Calculated properties

Crystal, Space group, Functional, Shear modulus (Hill average) [GPa], Young's modulus (Hill average) [GPa], Poisson's ratio (Hill average), Longitudinal speed of sound in a polycrystal [km/s], Transverse speed of sound in a polycrystal [km/s], Elastic Debye temperature [K]
Cs4HCl2Br, P2/m, PET-OMAD-S+D3(BJ) (machine-learned potential), 6.84, 17.78, 0.299, 2.541, 1.361, 134.1